Simulation summary

low-density a-InGaZnO4 (ρ = 5.24 g/cm³), Ga atom (bonded to 4 O at 1.81 to 1.89 Å) (the lower in coupling of 2 such), pristine, quenched model 2 by r²SCAN (remark: such values missed their lab check; a learned potential made the glass) → C_Q(⁷¹Ga) -9.0 MHz, EFG asymmetry parameter η 0.89